Formula, Space group, Method, Result
Ti4WPd3, P4/mmm, r²SCAN, largest spin moment within a sphere 0.67 μB
Sr₄AuIn, Pnma, r²SCAN, magnetisation 0.030 T; spin polarisation at Fermi level -4 %